According to hybrid DFT (HSE06), a complex of a Zn-on-Ga substitution and a Ti-on-Ga substitution in β-Ga2O3 (No. 12) (charge +1, spin 1/2, on the Ga site with 4 O at a mean 1.84 Å and the Ga site with 6 O at a mean 2.00 Å, about C1 symmetry, nucleus: Ga with 4 O at 1.83 to 1.87 Å, 3.29 Å from the atom with the most spin) (remark: the isotropic part lacks core polarization) has a gallium-69 hyperfine parameter along the principal axis of weakest coupling of -25.6 MHz, a ⁶⁹Ga A-tensor eigenvalue of intermediate magnitude of -26.7 MHz and a principal value of A(⁶⁹Ga) with the greatest magnitude of -27.4 MHz. According to hybrid DFT (HSE06), a complex of F at an interstitial site and a Mn-on-Ga substitution in GaN (charge -1, spin 2, about Cs symmetry, nucleus: Ga with 4 N at 1.94 to 1.96 Å, 3.2 Å from the atom with the most spin) (remark: the isotropic part lacks core polarization) has a gallium-69 hyperfine parameter along the principal axis of weakest coupling of 15.6 MHz, a ⁶⁹Ga A-tensor eigenvalue of intermediate magnitude of 15.7 MHz and a principal value of A(⁶⁹Ga) with the greatest magnitude of 19.2 MHz.